First-principles data

According to HSE06, $\mathrm{Al_{In}}^{0}$ in ordered In$_{0.5}$Al$_{0.5}$N (#156) (36-atom supercell, elemental reference states) (remark: doubtful: it includes the strain energy of another functional's geometry) has an energy of formation of -3.38 eV. According to r²SCAN, $\mathrm{Vac_{Al}}^{0}$ (site 1 of 3) in Ti$_{2}$PdAl$_{8}$ (#123) (44-atom supercell, elemental reference states) (remark: doubtful) has an energy of formation of 1.38 eV. At the r²SCAN+rVV10 level, a neutral Zn vacancy (14-fold site) in YCo2Zn10 (C2/m) (26-atom cell, from the pure elements) shows an energy of formation of 1.39 eV. According to r²SCAN+SOC, $\mathrm{Vac_{Se}}^{0}$ (site 1 of 2) in In$_{8}$Te$_{3}$Se$_{2}$S$_{3}$ (#8) (48-atom supercell, elemental reference states) (remark: doubtful: it includes the strain energy of another functional's geometry) has an energy of formation of 1.02 eV. At the MACE-MPA-0 (machine-learned potential) level, $\mathrm{Vac_{B}}^{0}$ (9-fold site) in Mn$_{5}$B$_{3}$ (#69) (32-site supercell, μ_Mn at the Mn-rich limit) shows an energy of formation of 0.67 eV. At the PET-OMAD-S (machine-learned potential) level, $\mathrm{Ta_{Ti}}^{0}$ in Hf$_{2}$TiTaN (#123) (30-atom supercell, elemental reference states) shows an energy of formation of 0.46 eV. According to MACE-MPA-0 (machine-learned potential), $\mathrm{Vac_{Ti}}^{0}$ in Ag$_{2}$CuTiS$_{4}$ (#121) (40-atom supercell, elemental reference states) has an energy of formation of 6.33 eV. At the r²SCAN level, $\mathrm{Se_{Hg}}^{0}$ (next to 4 S) in Hg$_{2}$Zn$_{2}$S$_{3}$Se (#8) (32-atom supercell, elemental reference states) shows an energy of formation of 2.05 eV. According to r²SCAN, $\mathrm{Vac_{Te}}^{0}$ (site 2 of 2) in Y$_{8}$Si$_{3}$PTe$_{4}$ (#166) (32-atom supercell, elemental reference states) has an energy of formation of 4.28 eV. At the AM05 level, $\mathrm{Xe_{i}}^{0}$ in CsCaN$_{3}$O$_{6}$ (#146) (44-atom supercell, elemental reference states) (remark: doubtful: it includes the strain energy of another functional's geometry) shows an energy of formation of 2.87 eV. According to PBEsol, $\mathrm{Bi_{Ca}}^{0}$ (site 2 of 2) in Ca$_{2}$SnBiO$_{6}$ (#146) (30-atom supercell, elemental reference states) has an energy of formation of 3.42 eV. At the LDA level, $\mathrm{H_{i}}^{0}$ in ordered Zr$_{0.875}$Ti$_{0.125}$N (#123) (32-atom supercell, elemental reference states) (remark: doubtful: it includes the strain energy of another functional's geometry) shows an energy of formation of 1.11 eV. According to r²SCAN, $\mathrm{Ga_{Zn}}^{0}$ in Sc$_{4}$RhZnGa$_{2}$ (#166) (32-atom supercell, elemental reference states) has an energy of formation of -0.31 eV. At the r²SCAN level, $\mathrm{Vac_{Rh}}^{0}$ (site 2 of 2) in Rh$_{3}$Pd (#139) (32-site supercell, μ_Pd at the Pd-rich limit) (remark: doubtful) shows an energy of formation of 1.54 eV. According to HSE06, $\mathrm{Vac_{Au}}^{0}$ in Sr$_{2}$Pt$_{3}$AuSi$_{4}$ (#115) (40-atom supercell, elemental reference states) (remark: doubtful: it includes the strain energy of another functional's geometry) has an energy of formation of 1.14 eV. At the vdW-DF3-opt1 level, $\mathrm{He_{i}}^{0}$ in hcp Ba (36-atom supercell, elemental reference states) (remark: doubtful: it includes the strain energy of another functional's geometry) shows an energy of formation of 0.65 eV.